Calculated properties

At the r2SCAN meta-GGA level, a periodically ordered alloy containing 1 Be_Mo per 16 Mo lattice sites in molybdenum (space group No. 229) (uncharged Mo15Be ordered cell, symmetry Pm-3m) (remark: good to about 1 Å³) shows a misfit volume per Be solute atom with respect to the pure host of -5.1 Å³.